Simulation summary

[r²SCAN] Y5Bi3O12 (Im-3m): bulk modulus = 108 GPa
[r²SCAN] CrRu (Pmma): bulk modulus = 206 GPa
[r²SCAN] orthorhombic LiCa3Al6O12 (Cmm2): bulk modulus = 45 GPa
[r2SCAN+rVV10] tetragonal FeGaN2 (I-42d): bulk modulus = 189 GPa